Relaxed structures from a DFT study of interstitial H near the interface of SiO2 on 4H-SiC(1-100)

They can include metastable forms and reference structures, such as a clean host or a free molecule. Learned potentials proposed many of the starting structures, and made any amorphous part.

A periodic cell (C160H9O138Si224, charge +1), relaxed in HSE06:
531
Lattice="12.3112 10.0772 0 -12.3112 10.0772 0 -0.1149 0.7693 25.09" pbc="T T T"
Si -4.683 5.171 0.195
Si 4.533 5.282 0.183
C -4.542 7.075 0.209
C 7.77 7.075 0.209
C -7.698 7.195 0.164
C 4.614 7.196 0.166
H -9.269 10.03 0.186
H 3.044 10.03 0.188
Si -4.683 15.247 0.195
Si 4.53 15.36 0.181
Si 1.486 5.296 0.326
C 1.496 7.186 0.252
Si 1.483 15.373 0.325
C 1.496 17.262 0.251
Si -1.558 5.147 0.366
C -1.564 7.039 0.378
Si -1.559 15.225 0.366
C -1.565 17.117 0.379
Si 3.034 2.789 1.129
C -3.156 4.544 1.144
Si -9.248 7.764 1.137
Si -6.14 7.774 1.061
Si 3.063 7.764 1.138
Si 6.172 7.772 1.063
Si -6.209 12.771 1.149
Si 3.029 12.866 1.128
C -3.156 14.621 1.142
C -6.232 14.657 1.063
C 6.079 14.657 1.064
Si -3.121 2.7 1.242
Si -0.008 2.652 1.17
C -0.005 4.537 1.187
C 3.04 4.681 1.195
Si -3.092 7.76 1.208
Si -0.025 7.762 1.192
Si 9.219 7.758 1.211
C -9.262 9.632 1.209
C -0.071 9.64 1.208
C 3.05 9.632 1.211
C -6.138 9.657 1.174
C -3.114 9.655 1.196
C 6.174 9.657 1.179
C 9.197 9.655 1.2
Si -0.013 12.728 1.169
Si -3.122 12.776 1.239
Si 6.1 12.773 1.152
C -0.006 14.615 1.187
C 3.039 14.758 1.194
Si -0.025 17.838 1.193
C -0.071 19.717 1.21
C 1.536 2.089 2.039
Si -7.712 10.283 2.03
Si 4.598 10.281 2.031
C -7.755 12.182 2.012
C 1.534 12.166 2.039
C 4.555 12.181 2.013
C -1.563 2.082 2.085
Si -10.805 10.273 2.05
Si -4.641 10.269 2.1
Si -1.583 10.266 2.106
Si 1.504 10.273 2.05
Si 7.67 10.268 2.103
Si 10.729 10.264 2.107
C -4.674 12.165 2.079
C -1.564 12.16 2.082
C 7.638 12.165 2.087
Si -6.2 5.224 2.878
Si -3.125 5.219 2.921
Si 6.115 5.219 2.881
C -6.158 7.12 2.862
C 3.059 7.141 2.927
C 6.154 7.12 2.864
Si -3.128 15.29 2.923
C 3.058 17.219 2.926
Si -0.02 5.205 2.953
Si 3.052 5.254 2.954
C -3.099 7.111 2.959
C -0.021 7.104 2.952
Si -0.026 15.28 2.955
Si 3.045 15.333 2.953
C -3.099 17.188 2.961
C -0.021 17.181 2.952
Si -1.553 2.71 3.834
Si 1.524 2.71 3.817
C -4.664 4.601 3.809
C -1.578 4.595 3.823
C 1.517 4.599 3.848
C 4.59 4.603 3.811
Si -4.643 7.739 3.816
Si -1.558 7.737 3.84
Si 1.517 7.749 3.829
Si 7.668 7.735 3.819
Si -7.704 7.758 3.785
Si 4.607 7.752 3.788
C -10.805 9.637 3.829
C -7.711 9.644 3.811
C 1.503 9.637 3.829
C 4.598 9.643 3.815
Si -7.735 12.789 3.801
Si -4.656 12.785 3.834
Si -1.568 12.783 3.839
Si 1.512 12.787 3.817
Si 4.562 12.792 3.795
Si 7.653 12.8 3.831
C -4.664 14.674 3.808
C -1.581 14.67 3.822
C 1.514 14.676 3.847
C 4.588 14.681 3.811
Si -1.558 17.808 3.843
Si 1.517 17.826 3.829
C -4.639 9.625 3.856
C -1.571 9.624 3.861
C 7.673 9.631 3.862
C 10.742 9.623 3.865
Si -0.022 0.185 4.726
C -0.021 2.084 4.714
Si -9.258 10.264 4.702
Si -6.183 10.267 4.711
Si -3.104 10.262 4.737
Si -0.029 10.264 4.726
Si 3.047 10.262 4.702
Si 6.121 10.258 4.713
Si 9.214 10.252 4.741
C -9.261 12.16 4.703
C -6.196 12.159 4.694
C -3.108 12.158 4.721
C -0.028 12.161 4.713
C 3.043 12.16 4.703
C 6.109 12.165 4.707
C 9.21 12.166 4.739
Si -4.652 5.232 5.584
Si -1.556 5.241 5.592
Si 1.514 5.23 5.617
Si 4.591 5.226 5.585
C -7.712 7.129 5.575
C -4.642 7.117 5.596
C -1.562 7.122 5.614
C 1.513 7.123 5.612
C 4.598 7.123 5.575
C 7.669 7.119 5.596
Si -4.651 15.301 5.588
Si -1.574 15.301 5.598
Si 1.501 15.307 5.617
Si 4.575 15.318 5.579
C -1.562 17.193 5.615
C 1.513 17.2 5.612
H 7.728 11.997 6.206
Si -0.004 2.712 6.48
Si -2.97 2.762 6.488
C -3.098 4.61 6.488
C -0.037 4.599 6.499
C 3.056 4.597 6.497
Si -3.102 7.749 6.492
Si -0.027 7.746 6.506
Si 3.058 7.74 6.485
Si 6.13 7.732 6.475
Si -6.178 7.75 6.474
C -9.262 9.633 6.48
C -6.178 9.634 6.482
C -3.097 9.633 6.506
C -0.031 9.632 6.499
C 3.044 9.63 6.48
C 6.127 9.626 6.488
C 9.217 9.629 6.514
Si -9.259 12.784 6.471
Si -6.185 12.782 6.46
Si -3.103 12.783 6.492
Si -0.042 12.785 6.484
Si 3.014 12.787 6.468
Si 6.006 12.827 6.45
C -6.19 14.67 6.466
C -3.106 14.673 6.484
C -0.044 14.675 6.499
C 3.049 14.676 6.495
C 6.113 14.681 6.468
Si -3.099 17.808 6.494
Si -0.028 17.818 6.506
Si 3.058 17.823 6.484
C -0.026 19.708 6.5
C 7.653 12.113 7.307
C -7.719 12.155 7.326
C 4.553 12.15 7.335
C -1.526 2.084 7.409
C 1.508 2.079 7.359
Si 7.667 10.179 7.397
Si -10.799 10.262 7.377
Si -7.72 10.262 7.354
Si -4.639 10.266 7.371
Si -1.56 10.268 7.397
Si 1.502 10.262 7.377
Si 4.578 10.25 7.358
Si 10.762 10.256 7.401
C -4.647 12.158 7.352
C -1.564 12.166 7.396
C 1.486 12.157 7.359
C -6.167 7.121 8.243
C 6.143 7.113 8.245
Si -6.189 15.297 8.234
Si 6.112 15.315 8.236
Si -3.091 5.244 8.268
Si -0.043 5.23 8.282
Si 3.056 5.223 8.283
C -3.099 7.126 8.268
C -0.037 7.121 8.288
C 3.061 7.117 8.27
Si -3.102 15.301 8.263
Si -0.053 15.303 8.282
Si 3.047 15.304 8.281
C -3.099 17.195 8.27
C -0.038 17.196 8.289
C 3.061 17.196 8.269
Si 1.493 2.699 9.127
C -4.654 4.595 9.074
C 1.49 4.588 9.148
Si -7.692 7.736 9.142
Si 4.62 7.727 9.144
Si -4.636 7.755 9.149
C -7.714 9.617 9.118
C -4.63 9.636 9.141
C 4.593 9.615 9.12
Si -7.716 12.782 9.078
Si -4.647 12.784 9.12
Si 1.481 12.776 9.126
Si 4.578 12.787 9.082
Si 7.669 12.809 9.127
C -4.655 14.671 9.094
C 1.487 14.665 9.147
Si -1.541 2.719 9.193
C -1.58 4.607 9.209
C 4.608 4.593 9.166
Si 1.514 7.743 9.154
Si 7.675 7.728 9.158
Si -1.578 7.753 9.185
C -10.809 9.63 9.154
C -1.554 9.64 9.175
C 1.5 9.63 9.154
C 7.681 9.618 9.158
C 10.761 9.636 9.176
Si -1.56 12.79 9.185
C -1.584 14.682 9.211
C 4.605 14.673 9.162
Si -1.579 17.82 9.186
Si 1.513 17.82 9.154
C -9.257 12.123 9.908
C 3.048 12.123 9.908
C 6.119 12.145 9.919
Si -9.249 10.227 10.007
Si 3.056 10.225 10.008
Si -6.182 10.266 9.989
Si -3.094 10.276 10.044
Si 6.124 10.256 9.989
Si 9.223 10.265 10.044
C -6.201 12.147 9.953
C -3.116 12.157 10.017
C 9.193 12.154 9.985
C -0.009 2.097 10.107
Si -0.024 10.271 10.086
C -0.016 12.175 10.106
Si -0.017 20.345 10.087
Si -4.664 5.237 10.834
Si -4.664 15.306 10.842
Si 1.482 5.235 10.916
C -7.646 7.114 10.924
C -4.631 7.132 10.926
C 1.517 7.126 10.929
C 4.666 7.113 10.927
C 7.68 7.128 10.937
Si 1.478 15.313 10.915
C 1.517 17.203 10.928
Si 4.648 5.218 10.977
Si -1.591 5.26 11.018
C -1.601 7.151 10.989
Si -1.596 15.332 11.018
Si 4.643 15.3 10.975
C -1.602 17.227 10.991
Si -9.275 12.776 11.606
Si 3.03 12.778 11.603
C 3.033 4.587 11.735
C 6.137 9.68 11.75
Si -6.244 12.752 11.705
Si 6.069 12.753 11.69
C 3.031 14.665 11.732
C -3.193 4.563 11.764
Si 3.109 7.694 11.77
Si -6.136 7.807 11.825
Si -0.031 7.762 11.807
Si 6.174 7.804 11.828
C -9.236 9.568 11.786
C 3.075 9.568 11.787
C -6.172 9.678 11.751
C -3.09 9.696 11.831
C 9.223 9.697 11.829
Si -3.102 12.762 11.789
Si 9.207 12.762 11.772
C -6.105 14.624 11.847
C -3.193 14.64 11.78
C 6.208 14.623 11.832
Si -0.031 17.837 11.808
Si 3.109 17.774 11.769
Si -0.01 2.753 11.923
C -0.047 4.648 11.924
Si -3.138 7.821 11.868
C -0.019 9.626 11.881
Si -0.014 12.829 11.923
C -0.048 14.725 11.924
Si -3.138 17.895 11.871
C -0.017 19.702 11.881
C 1.615 2.051 12.649
Si -7.718 10.279 12.643
Si 4.591 10.281 12.64
C 1.616 12.127 12.647
C -7.797 12.168 12.581
C -4.708 12.199 12.627
C 4.518 12.17 12.566
C 7.603 12.197 12.609
C -1.581 2.086 12.692
Si -10.738 10.221 12.687
Si 1.57 10.221 12.687
Si -4.663 10.333 12.662
Si 7.648 10.332 12.657
C -1.577 12.163 12.709
Si -1.55 10.292 12.79
Si 10.764 10.292 12.788
O -3.619 4.939 13.116
O -3.619 15.021 13.13
O 3.281 6.922 13.219
O 3.281 17 13.217
O -0.08 7.1 13.304
O -0.078 17.176 13.305
Si 2.986 5.333 13.44
O -5.925 7.504 13.449
Si 2.985 15.412 13.438
O 6.383 7.514 13.454
O -3.345 7.565 13.495
Si -5.158 14.522 13.511
Si 7.152 14.522 13.501
O -3.344 17.651 13.499
Si 0.078 5.507 13.615
Si 0.078 15.582 13.614
H -1.664 2.483 13.713
H -1.646 12.553 13.733
O 7.314 12.909 13.845
O 2.123 2.527 13.927
O 2.132 12.603 13.922
O -4.997 12.911 13.864
H -7.678 9.826 14.047
H 4.634 9.836 14.046
Si -8.548 12.856 14.116
Si 3.771 12.859 14.108
O 1.561 5.248 14.18
O -10.574 9.713 14.214
O -4.703 9.727 14.174
O 1.736 9.712 14.213
O 7.608 9.735 14.171
O 1.562 15.323 14.179
O 3.998 4.403 14.31
Si -4.656 8.102 14.327
Si 7.655 8.108 14.329
O 4.003 14.482 14.302
O -1.49 9.83 14.36
O 10.823 9.839 14.36
O -5.684 5.114 14.833
O -0.922 5.09 14.809
O -5.684 15.198 14.84
O -0.921 15.167 14.809
O -8.114 12.165 15.48
O 4.209 12.167 15.471
O 2.795 7.742 15.744
Si 1.767 9.002 15.663
O 2.796 17.819 15.743
Si 1.769 19.08 15.663
O -4.655 7.832 15.918
O 7.654 7.839 15.92
Si -1.124 9.419 15.891
Si -1.122 19.5 15.89
O 0.24 8.535 15.954
O 0.24 18.614 15.952
Si -0.962 4.685 16.376
O -7.227 6.413 16.448
Si -0.964 14.762 16.375
Si -6.199 15.24 16.369
Si 6.114 15.24 16.363
O -1.282 3.102 16.457
O 5.079 6.41 16.455
O -1.284 13.178 16.456
O -2.354 8.682 16.601
O -2.354 18.764 16.597
O -10.015 10.1 16.743
O 2.296 10.101 16.741
Si -8.316 7.528 16.828
Si 3.992 7.527 16.831
O -0.797 10.703 16.792
O 11.516 10.704 16.793
Si -8.102 12.916 16.915
Si 4.209 12.916 16.908
O -6.815 13.864 16.949
O 5.493 13.868 16.947
O 2.967 3.852 17.106
O 0.466 4.928 17.134
O -2.165 5.454 17.109
O -7.677 9.024 17.081
O 4.633 9.024 17.082
O 2.963 13.925 17.097
O 0.464 15.004 17.135
O -2.169 15.531 17.106
O -4.864 5.264 17.215
Si -3.805 8.358 17.235
Si 8.509 8.362 17.236
O -4.87 15.348 17.226
Si -0.607 2.04 17.472
Si -0.61 12.115 17.471
O 0.941 2.426 17.714
Si -8.706 10.149 17.71
Si 3.604 10.149 17.709
O 0.939 12.501 17.714
Si 1.542 3.925 17.842
Si 1.541 13.999 17.839
O -8.112 11.644 17.92
O 4.199 11.644 17.912
Si -3.511 5.534 18.002
O -4.529 9.641 17.965
O 7.783 9.644 17.966
Si -3.511 15.613 18.004
O 3.265 7.112 18.221
O 3.27 17.186 18.218
O -3.645 7.141 18.326
O -3.64 17.221 18.326
O -1.269 2.146 18.932
O -1.272 12.221 18.931
O -3.45 4.372 19.147
O -3.446 14.45 19.148
O -9.106 9.6 19.181
O 3.204 9.604 19.181
O 1.81 4.332 19.379
O 1.814 14.407 19.376
Si -4.3 10.211 19.502
Si 8.012 10.211 19.504
Si -8.971 8.024 19.554
Si 3.339 8.029 19.556
O -2.731 9.796 19.641
O 9.581 9.797 19.642
O -4.429 11.87 19.785
O 7.881 11.87 19.786
O -7.499 7.776 20.16
O 4.811 7.781 20.161
Si -3.764 13.336 20.314
Si 8.546 13.336 20.315
O -0.615 8.18 20.366
O -0.614 18.258 20.366
Si -1.035 2.178 20.533
O 2.082 7.639 20.463
O -5.308 9.323 20.469
O 7.004 9.323 20.47
Si -1.036 12.254 20.532
O 2.083 17.712 20.461
Si -1.644 9.39 20.759
Si -1.643 19.467 20.759
Si 1.206 4.351 20.875
Si 1.207 14.426 20.872
O 0.19 3.103 21.02
O 0.191 13.179 21.016
O -2.413 2.811 21.088
O 0.405 5.756 21.057
Si 0.617 7.363 21.073
Si -6.206 8.078 21.073
Si 6.105 8.079 21.073
O -0.789 10.739 21.057
O 11.523 10.74 21.058
O -2.413 12.888 21.088
O 0.405 15.831 21.054
Si 0.618 17.438 21.071
O -5.381 6.69 21.257
O 6.929 6.69 21.257
O -4.534 14.27 21.437
O 7.777 14.269 21.439
O 2.431 4.154 21.953
O -2.631 8.98 21.964
O 9.682 8.982 21.965
O 2.431 14.23 21.952
Si -4.517 5.654 22.17
Si -4.517 15.732 22.169
O -3.078 6.431 22.367
O -3.079 16.51 22.365
O -6.823 8.361 22.534
O 5.49 8.365 22.536
O 0.635 7.902 22.584
O 0.636 17.978 22.582
Si -2.936 7.894 23.082
O -9.373 8.982 23.14
O 2.939 8.982 23.14
Si -2.936 17.972 23.082
Si 2.741 4.514 23.499
Si 2.741 14.59 23.498
Si -7.834 8.94 23.624
Si 4.478 8.94 23.626
O -4.998 5.472 23.724
Si 1.409 8.798 23.658
O -11.547 10.304 23.705
O 0.766 10.306 23.705
O -4.999 15.552 23.723
Si 1.408 18.874 23.657
O 4.09 5.424 23.767
O -7.342 10.501 23.76
O 4.969 10.502 23.764
O 4.09 15.499 23.767
O 1.458 5.423 23.922
O -4.306 8.243 23.929
O 8.007 8.245 23.931
O -1.816 10.949 23.915
O -4.661 10.981 23.882
O 7.65 10.98 23.885
O 10.493 10.95 23.918
O 1.459 15.5 23.921
H -1.624 5.496 24.047
H -1.622 15.578 24.045
O -1.663 8.115 24.066
O -1.663 18.193 24.066
Si -0.328 1.039 24.582
O 2.859 3.27 24.576
Si -0.328 11.117 24.581
Si -6.135 11.2 24.571
Si 6.176 11.198 24.574
Si -3.239 11.288 24.62
Si 9.071 11.286 24.623
O 2.86 13.346 24.576
O -0.093 2.655 24.786
O -0.091 12.733 24.784
O -6.348 12.806 24.764
O 5.968 12.806 24.769
O -3.228 12.907 24.831
O 9.079 12.905 24.837
